Calculated properties

According to HSE12s, tetragonal Sr₂AgBi in #123 (starting from P4/mmm structure 1) has an electronic DOS in a window of about ±0.2 eV centered on the Fermi energy of 0.405 states/eV per atom and a ⟨v_F⟩ of 8.342 10⁵ m/s.
According to DFT-PBEsol, hexagonal WPt₃ in #194 (at the lattice parameters of WRh₃) has an electronic DOS in a window of about ±0.2 eV centered on the Fermi energy of 0.591 states/eV per atom.
At the r²SCAN+rVV10 level, Rb2Sc2Bi2S in I4/mmm shows an electronic DOS in a window of about ±0.2 eV centered on the Fermi energy of 0.197 states/eV per atom.
According to DFT-r2SCAN, tetragonal WRuCu in #107 has an electronic DOS in a window of about ±0.2 eV centered on the Fermi energy of 0.905 states/eV per atom and a ⟨v_F⟩ of 2.209 10⁵ m/s.
According to DFT (LDA), Fe3Ni5 in P4/mmm has an electronic DOS in a window of about ±0.2 eV centered on the Fermi energy of 0.832 states/eV per atom, a spin polarisation of the electronic states near the Fermi level of -49.44 % and a maximum local spin moment of 2.543 Bohr magnetons.
According to DFT-HSE06, cubic La₂AgSi in #225 has an electronic DOS in a window of about ±0.2 eV centered on the Fermi energy of 0.681 states/eV per atom, a ⟨v_F⟩ of 3.038 10⁵ m/s, a ν_H of 0.315, a longitudinal wave velocity of the polycrystalline aggregate of 3.858 km s⁻¹, a speed of sound (shear waves, polycrystal) of 2.006 km s⁻¹ and a Debye temperature from elastic constants of 223.8 K.
According to vdW-DF2, orthorhombic VPSiO in #26 (remark: not the ground state) has an electronic DOS in a window of about ±0.2 eV centered on the Fermi energy of 0.708 states/eV per atom, a spin polarisation of the electronic states near the Fermi level of 19.26 % and a maximum local spin moment of 0.363 Bohr magnetons.
At the DFT-PBEsol level, Ca2Pd4As3Sb in P-4m2 shows an electronic DOS in a window of about ±0.2 eV centered on the Fermi energy of 0.477 states/eV per atom.
At the BEEF-vdW level, MnFe7 in I4/mmm shows an electronic DOS in a window of about ±0.2 eV centered on the Fermi energy of 0.845 states/eV per atom, a spin polarisation of the electronic states near the Fermi level of 38.01 % and a maximum local spin moment of 2.319 Bohr magnetons.
At the DFT-HSE06 level, tetragonal Ti₄NiAg in #123 (+2% (110) biaxial strain) shows an electronic DOS in a window of about ±0.2 eV centered on the Fermi energy of 0.540 states/eV per atom, an E_strain of 6.555 meV/atom and a mean in-plane normal stress in the tension-positive convention of 3.252 GPa.
According to DFT-PBEsol, triclinic CaLaMg₄Cu₄ in #2 (at the lattice parameters of CaScMg₄Cu₄) has an electronic DOS in a window of about ±0.2 eV centered on the Fermi energy of 0.492 states/eV per atom.
According to DFT-HSE06, Ru2Ni3Al3Si2 in Amm2 (+3% biaxial strain in the (001) plane) has an electronic DOS in a window of about ±0.2 eV centered on the Fermi energy of 0.202 states/eV per atom, an E_strain of 25.41 meV/atom and a mean in-plane normal stress in the tension-positive convention of 10.63 GPa.
According to HSE06+D3(BJ), MoSe2 in P-3m1 has an electronic DOS in a window of about ±0.2 eV centered on the Fermi energy of 0.307 states/eV per atom and a ⟨v_F⟩ of 4.688 10⁵ m/s.
At the optB88-vdW level, trigonal Nb₄W₅ in #164 shows an electronic DOS in a window of about ±0.2 eV centered on the Fermi energy of 0.534 states/eV per atom.
At the DFT-PBEsol level, orthorhombic W₂RuCo₅ in #38 ([010] axis strained uniaxially by +3%) shows an electronic DOS in a window of about ±0.2 eV centered on the Fermi energy of 0.915 states/eV per atom, an E_strain of 12.72 meV/atom and a uniaxial stress (tension positive) of 11.04 GPa.
According to DFT-PBEsol, CaYZn2Ga4 in Amm2 has an electronic DOS in a window of about ±0.2 eV centered on the Fermi energy of 0.346 states/eV per atom.
At the WC level, V8Ta in I4/mmm shows an electronic DOS in a window of about ±0.2 eV centered on the Fermi energy of 1.620 states/eV per atom.
At the DFT-r2SCAN level, tetragonal Ti₄MoN₅ in #139 shows an electronic DOS in a window of about ±0.2 eV centered on the Fermi energy of 0.427 states/eV per atom.
According to AM05, orthorhombic LuNiSi₂ in #63 has an electronic DOS in a window of about ±0.2 eV centered on the Fermi energy of 0.572 states/eV per atom.
At the DFT (LDA) level, tetragonal PtNi₂Ge in #119 shows an electronic DOS in a window of about ±0.2 eV centered on the Fermi energy of 0.730 states/eV per atom and a ⟨v_F⟩ of 3.522 10⁵ m/s.
At the optB88-vdW level, 2H-tantalum disulphide ([11̄00] axis strained uniaxially by +1.2%) shows an electronic DOS in a window of about ±0.2 eV centered on the Fermi energy of 0.825 states/eV per atom, an E_strain of 1.626 meV/atom and a uniaxial stress (tension positive) of 2.105 GPa.
According to DFT-HSE06, monoclinic Y₂Mn₂Ga₂B in #12 (-0.5% (100) biaxial strain) has an electronic DOS in a window of about ±0.2 eV centered on the Fermi energy of 0.349 states/eV per atom, an E_strain of 0.501 meV/atom and a mean in-plane normal stress in the tension-positive convention of -1.018 GPa.
According to r²SCAN+SOC, orthorhombic MgLa₃N in #47 (-2% (010) biaxial strain) has an electronic DOS in a window of about ±0.2 eV centered on the Fermi energy of 0.964 states/eV per atom, an E_strain of 5.370 meV/atom and a mean in-plane normal stress in the tension-positive convention of -1.493 GPa.
According to SOGGA, orthorhombic Sc₂Ni₂Zn in #71 (at 6 GPa) has an electronic DOS in a window of about ±0.2 eV centered on the Fermi energy of 0.603 states/eV per atom.